polar orthorhombic (Pca21) Hf0.5Zr0.5O2 with Ba on 3.12% of the cation sites and compensating vacancies on 1.56% of the O sites ((001) film at +1% biaxial strain, one quasi-random Zr16Hf15BaO63 cell, uniform polarization reversal through the tetragonal structure) was studied in LDA (remark: the same calculation in r2SCAN+rVV10 missed its lab check; the tetragonal structure is distorted; real films switch at far lower fields), where its forward-switching intrinsic Ec, from the steepest gradient of the energy–polarization path equals 12.9 MV/cm and its Ec (intrinsic, max. path slope, backward) equals 6.6 MV/cm.
Within r²SCAN, polar o-Hf₀.₅Zr₀.₅O₂ with 12.5% of the cations replaced by Ti ((111) film, -2% biaxial strain, Hf₁₄Zr₁₄Ti₄O₆₄ SQS cell, homogeneous polarization switching via the tetragonal phase) (remark: the same calculation in r2SCAN+rVV10 missed its lab check; the tetragonal structure is distorted; real films switch at far lower fields) is found to have a forward-switching intrinsic Ec, from the steepest gradient of the energy–polarization path of 8.2 MV/cm and an Ec (intrinsic, max. path slope, backward) of 9.8 MV/cm.
the polar Pca2₁ phase of HfO₂ doped with N on 3.12% of anion sites and compensated by vacancies on 1.56% of O sites ((111) film strained 0% biaxially, Hf₃₂O₆₁N₂ model cell, polarization reversed uniformly by way of the tetragonal structure) was studied in r²SCAN (remark: the same calculation in r2SCAN+rVV10 missed its lab check; real films switch at far lower fields), where its forward-switching intrinsic Ec, from the steepest gradient of the energy–polarization path equals 17.0 MV/cm and its Ec (intrinsic, max. path slope, backward) equals 14.2 MV/cm.
Within r²SCAN+rVV10, (Ca, Hf)-codoped w-AlN with Ca on 8.33% and Hf on 8.33% of cation sites ((0001)-oriented film at +3% epitaxial strain, biaxial, one Al₄₀Ca₄Hf₄N₄₈ special quasirandom structure, uniform switching through the hexagonal layered (h-BN-type) phase) (remark: this method missed its lab check; real films switch at far lower fields) is found to have a forward-switching intrinsic Ec, from the steepest gradient of the energy–polarization path of 19.1 MV/cm and an Ec (intrinsic, max. path slope, backward) of 18.5 MV/cm.
polar orthorhombic (Pca21) Hf0.5Zr0.5O2 with La on 12.5% of the cation sites and compensating vacancies on 3.12% of the O sites ((001) film at +2% biaxial strain, one quasi-random Hf14Zr14La4O62 cell, uniform polarization reversal with oxygen crossing the cation planes, through Pbcm) was studied in r²SCAN (remark: the same calculation in r2SCAN+rVV10 missed its lab check; the polar phase is strongly distorted; includes an atom's hop to another site; real films switch at far lower fields), where its forward-switching intrinsic Ec, from the steepest gradient of the energy–polarization path equals 15.2 MV/cm and its Ec (intrinsic, max. path slope, backward) equals 31.2 MV/cm.
Within r²SCAN+rVV10, (Mg, Si)-codoped w-AlN with Mg on 16.7% and Si on 16.7% of cation sites ((0001)-oriented film at +3% epitaxial strain, biaxial, one Al₃₂Mg₈Si₈N₄₈ special quasirandom structure, uniform switching through the hexagonal layered (h-BN-type) phase) (remark: this method missed its lab check; real films switch at far lower fields) is found to have a forward-switching intrinsic Ec, from the steepest gradient of the energy–polarization path of 26.1 MV/cm and an Ec (intrinsic, max. path slope, backward) of 26.1 MV/cm.
HfO₂:Gd (Pca2₁, 12.5% cation-site substitution, 3.12% of O sites vacant for charge balance) ((001) layer under equibiaxial strain of +2%, one Hf₂₈Gd₄O₆₂ special quasi-random cell, domain-wall-free switching through Pbcm with oxygen displaced across the cation layers) was studied in r²SCAN+rVV10 (remark: this method missed its lab check; real films switch at far lower fields), where its forward-switching intrinsic Ec, from the steepest gradient of the energy–polarization path equals 17.2 MV/cm and its Ec (intrinsic, max. path slope, backward) equals 28.7 MV/cm.
Within r²SCAN+rVV10, Pca2₁ HfO₂ with 3.12% La on cation sites and 1.56% H on anion sites (cell relaxed to zero stress, single Hf₃₁LaO₆₃H SQS, all units switched together through Pbcm, oxygen penetrating the cation planes) (remark: this method missed its lab check; real films switch at far lower fields) is found to have a forward-switching intrinsic Ec, from the steepest gradient of the energy–polarization path of 17.3 MV/cm and an Ec (intrinsic, max. path slope, backward) of 17.3 MV/cm.
HfO₂:Tb (Pca2₁, 6.25% cation-site substitution, 1.56% of O sites vacant for charge balance) (zero pressure, single Hf₃₀Tb₂O₆₃ SQS realization, uniform (no nucleation or domain walls) switching through the tetragonal phase) was studied in r²SCAN (remark: the same calculation in r2SCAN+rVV10 missed its lab check; the tetragonal structure is distorted; real films switch at far lower fields), where its forward-switching intrinsic Ec, from the steepest gradient of the energy–polarization path equals 15.6 MV/cm and its Ec (intrinsic, max. path slope, backward) equals 11.8 MV/cm.
wurtzite GaN with Ca on 8.33% of the cation sites and Si on 8.33% of the cation sites ((0001) film at 0% biaxial strain, one quasi-random Ga40Ca4Si4N48 cell, uniform polarization reversal through the layered hexagonal structure) was studied in GGA-PBEsol (remark: the same calculation in r2SCAN+rVV10 missed its lab check; real films switch at far lower fields), where its forward-switching intrinsic Ec, from the steepest gradient of the energy–polarization path equals 40.2 MV/cm and its Ec (intrinsic, max. path slope, backward) equals 39.1 MV/cm.
wurtzite-structure ZnS with 4.17% of its cation sites occupied by Mg (no applied stress, one quasirandom Zn₄₆Mg₂S₄₈ supercell, single-domain homogeneous reversal by way of the h-BN-type structure) was studied in GGA-PBEsol (remark: the same calculation in r2SCAN+rVV10 missed its lab check; real films switch at far lower fields), where its forward-switching intrinsic Ec, from the steepest gradient of the energy–polarization path equals 37.6 MV/cm and its Ec (intrinsic, max. path slope, backward) equals 37.1 MV/cm.
Within LDA, HfO₂:Er (Pca2₁, 6.25% cation-site substitution, 1.56% of O sites vacant for charge balance) ((001) layer under equibiaxial strain of 0%, one Hf₃₀Er₂O₆₃ special quasi-random cell, domain-wall-free switching through Pbcm with oxygen displaced across the cation layers) (remark: the same calculation in r2SCAN+rVV10 missed its lab check; real films switch at far lower fields) is found to have a forward-switching intrinsic Ec, from the steepest gradient of the energy–polarization path of 19.6 MV/cm and an Ec (intrinsic, max. path slope, backward) of 19.2 MV/cm.
Within GGA-PBEsol, Hf₀.₅Zr₀.₅O₂:Sc (Pca2₁, 12.5% cation-site substitution, 3.12% of O sites vacant for charge balance) ((111) layer under equibiaxial strain of 0%, one Hf₁₄Zr₁₄Sc₄O₆₂ special quasi-random cell, domain-wall-free switching through Pbcm with oxygen displaced across the cation layers) (remark: the same calculation in r2SCAN+rVV10 missed its lab check; real films switch at far lower fields) is found to have a forward-switching intrinsic Ec, from the steepest gradient of the energy–polarization path of 19.9 MV/cm and an Ec (intrinsic, max. path slope, backward) of 18.1 MV/cm.
(Zn, Hf)-codoped w-GaN with Zn on 16.7% and Hf on 16.7% of cation sites ((0001)-oriented film at +2% epitaxial strain, biaxial, one Ga₃₂Zn₈Hf₈N₄₈ special quasirandom structure, uniform switching through the hexagonal layered (h-BN-type) phase) was studied in GGA-PBEsol (remark: the same calculation in r2SCAN+rVV10 missed its lab check; real films switch at far lower fields), where its forward-switching intrinsic Ec, from the steepest gradient of the energy–polarization path equals 23.1 MV/cm and its Ec (intrinsic, max. path slope, backward) equals 23.0 MV/cm.
polar orthorhombic (Pca21) HfO2 with Ca on 6.25% of the cation sites and compensating vacancies on 3.12% of the O sites ((111) film at +2% biaxial strain, one quasi-random Hf30Ca2O62 cell, uniform polarization reversal with oxygen crossing the cation planes, through Pbcm) was studied in LDA (remark: the same calculation in r2SCAN+rVV10 missed its lab check; real films switch at far lower fields), where its forward-switching intrinsic Ec, from the steepest gradient of the energy–polarization path equals 22.0 MV/cm and its Ec (intrinsic, max. path slope, backward) equals 20.3 MV/cm.
polar orthorhombic (Pca21) ZrO2 with Mg on 3.12% of the cation sites and W on 3.12% of the cation sites (stress-free, one quasi-random Zr30MgWO64 cell, uniform polarization reversal with the polar and spacer layers swapping roles) was studied in r²SCAN (remark: the same calculation in r2SCAN+rVV10 missed its lab check; another path to the same state is lower; real films switch at far lower fields), where its forward-switching intrinsic Ec, from the steepest gradient of the energy–polarization path equals 9.2 MV/cm and its Ec (intrinsic, max. path slope, backward) equals 9.6 MV/cm.
Within r²SCAN+rVV10, (Be, Hf)-codoped w-GaN with Be on 8.33% and Hf on 8.33% of cation sites (no applied stress, one quasirandom Ga₄₀Be₄Hf₄N₄₈ supercell, single-domain homogeneous reversal by way of the h-BN-type structure) (remark: this method missed its lab check; real films switch at far lower fields) is found to have a forward-switching intrinsic Ec, from the steepest gradient of the energy–polarization path of 29.5 MV/cm and an Ec (intrinsic, max. path slope, backward) of 29.9 MV/cm.
polar orthorhombic (space group No. 29) Hf₀.₅Zr₀.₅O₂ co-substituted with Al (6.25% of cation sites) and Ti (3.12% of cation sites) plus compensating O-site vacancies (1.56% of O sites) (zero pressure, single Zr₁₅Hf₁₄Al₂TiO₆₃ SQS realization, uniform (no nucleation or domain walls) switching through the tetragonal phase) was studied in GGA-PBEsol (remark: the same calculation in r2SCAN+rVV10 missed its lab check; the tetragonal structure is distorted; real films switch at far lower fields), where its forward-switching intrinsic Ec, from the steepest gradient of the energy–polarization path equals 10.0 MV/cm and its Ec (intrinsic, max. path slope, backward) equals 7.5 MV/cm.
Within r²SCAN, wurtzite ZnO with Ti on 4.17% of the cation sites and compensating vacancies on 4.17% of the cation sites (stress-free, one quasi-random Zn44Ti2O48 cell, uniform polarization reversal through the layered hexagonal structure) (remark: the same calculation in r2SCAN+rVV10 missed its lab check; real films switch at far lower fields) is found to have a forward-switching intrinsic Ec, from the steepest gradient of the energy–polarization path of 11.9 MV/cm and an Ec (intrinsic, max. path slope, backward) of 11.9 MV/cm.
Within GGA-PBEsol, Hf₀.₅Zr₀.₅O₂:Ba (Pca2₁, 6.25% cation-site substitution, 3.12% of O sites vacant for charge balance) ((001) layer under equibiaxial strain of 0%, one Hf₁₅Zr₁₅Ba₂O₆₂ special quasi-random cell, domain-wall-free switching through Pbcm with oxygen displaced across the cation layers) (remark: the same calculation in r2SCAN+rVV10 missed its lab check; real films switch at far lower fields) is found to have a forward-switching intrinsic Ec, from the steepest gradient of the energy–polarization path of 16.8 MV/cm and an Ec (intrinsic, max. path slope, backward) of 17.2 MV/cm.
Within LDA, wurtzite GaN with Be on 16.7% of the cation sites and Ti on 16.7% of the cation sites (stress-free, one quasi-random Ga32Be8Ti8N48 cell, uniform polarization reversal through the layered hexagonal structure) (remark: the same calculation in r2SCAN+rVV10 missed its lab check; real films switch at far lower fields) is found to have a forward-switching intrinsic Ec, from the steepest gradient of the energy–polarization path of 24.9 MV/cm and an Ec (intrinsic, max. path slope, backward) of 25.0 MV/cm.
Y- and V-codoped o-ZrO₂ (Pca2₁), Y at 6.25% and V at 6.25% of the cation sublattice (cell relaxed to zero stress, single Zr₂₈Y₂V₂O₆₄ SQS, all units switched together through Pbcm, oxygen penetrating the cation planes) was studied in GGA-PBEsol (remark: the same calculation in r2SCAN+rVV10 missed its lab check; real films switch at far lower fields), where its forward-switching intrinsic Ec, from the steepest gradient of the energy–polarization path equals 11.2 MV/cm and its Ec (intrinsic, max. path slope, backward) equals 9.3 MV/cm.
Within LDA, (Zn, Zr)-codoped w-AlN with Zn on 16.7% and Zr on 16.7% of cation sites ((0001)-oriented film at -3% epitaxial strain, biaxial, one Al₃₂Zn₈Zr₈N₄₈ special quasirandom structure, uniform switching through the hexagonal layered (h-BN-type) phase) (remark: the same calculation in r2SCAN+rVV10 missed its lab check; real films switch at far lower fields) is found to have a forward-switching intrinsic Ec, from the steepest gradient of the energy–polarization path of 40.8 MV/cm and an Ec (intrinsic, max. path slope, backward) of 39.7 MV/cm.
Within r²SCAN, ZrO₂:Lu (Pca2₁, 6.25% cation-site substitution, 1.56% of O sites vacant for charge balance) ((111) film, +2% biaxial strain, Zr₃₀Lu₂O₆₃ SQS cell, homogeneous polarization switching via the tetragonal phase) (remark: the same calculation in r2SCAN+rVV10 missed its lab check; the tetragonal structure is distorted; real films switch at far lower fields) is found to have a forward-switching intrinsic Ec, from the steepest gradient of the energy–polarization path of 5.8 MV/cm and an Ec (intrinsic, max. path slope, backward) of 4.6 MV/cm.